{"formula": "TaGa3", "sg": "P6/mmm", "case": "(10-11) surface", "xc": "r2SCAN meta-GGA", "electron work function [eV]": 4.42}
{"formula": "Mg₂V₄B₉(0001) surface", "sg": "R-3m", "xc": "r2SCAN meta-GGA", "electron work function [eV]": 3.98}